Calculated properties

1. orthorhombic CaIn2S4 (No. 66), In_S, 8l site at (0.21, 0.93, 0): DD-RSH-CAM (remark: further charges may be stable) transition level above valence band (+3/+1) 1.54 eV, transition level below conduction band (+3/+1) 2.05 eV, transition level above valence band (+1/0) 2.56 eV, transition level below conduction band (+1/0) 1.04 eV, transition level above valence band (0/-1) 2.88 eV, transition level below conduction band (0/-1) 0.71 eV
2. η-Nb3Fe3N (Fd-3m), (110) surface, ending in Nb2Fe3N over Fe: r2SCAN work function 3.76 eV
3. α-GaGeTe, As_Te, Δμ at the growth limit of lowest defect ΔHf: r²SCAN+rVV10 with HSE06 band edges formation energy with Fermi level at valence band top (charge 0) 0.64 eV, formation energy with Fermi level at valence band top (charge -1) 0.66 eV
4. Hf3ZrO8 (P-1), O vacancy, site 2i at 0.43 0.35 0.83: r²SCAN with HSE06 band edges (remark: further charges may be stable) transition level above valence band (+2/+1) 3.47 eV, transition level below conduction band (+2/+1) 2.04 eV, transition level above valence band (+1/0) 4.05 eV, transition level below conduction band (+1/0) 1.46 eV
5. hexagonal Ba4Nb2O9 (No. 176), V_Ba, 4f site at (1/3, 2/3, 0.14): r²SCAN with HSE06 band edges (remark: further charges may be stable) transition level above valence band (+2/0) 0.95 eV, transition level below conduction band (+2/0) 4.21 eV, transition level above valence band (0/-2) 1.50 eV, transition level below conduction band (0/-2) 3.66 eV
6. alpha-Ti (P63/mmc), (10-11) surface, ending in Ti over Ti: r2SCAN outer atoms move out from slab middle (Ti) -0.09 Å
7. keutschite (AgCu2AsS4), S_i: r²SCAN with HSE06 band edges zero phonon line (electron capture at charge +1) 0.63 eV, relaxation energy (electron capture at charge +1) 0.11 eV, mean phonon energy (electron capture at charge +1) 28 meV, lower bound on the Huang Rhys factor (electron capture at charge +1) 4.1, classical barrier to nonradiative capture (electron capture at charge +1) 0.60 eV, emission peak if radiative (electron capture at charge +1) 0.52 eV
8. monoclinic MnNb2Se4(20-1) surface (No. 12), Se termination above Se and Nb: r2SCAN work function 4.85 eV
9. trigonal Sr3MnSi2O8(11-20) surface (No. 164), 2 O termination above Sr3MnSi2O4, from the bulk band edges: HSE06 ionization potential 6.02 eV
10. tetragonal SrMgAu2Ga(101) surface (No. 119), a half layer of Sr termination above Mg and, on the other side, a half layer of Sr termination above Ga: r2SCAN mean surface energy 0.93 J/m², mean tensile surface stress averaged over directions 0.3 N/m
11. rhombohedral PbNiF6(01-12) surface (No. 148), F termination above 2 F: r²SCAN+U moment within spheres of topmost atoms (Ni) 1.72 μB
12. AlTiNbO6 (P42nm), (110) surface, ending in 3 O over Al2Ti2Nb2O6: r2SCAN surface energy 0.93 J/m²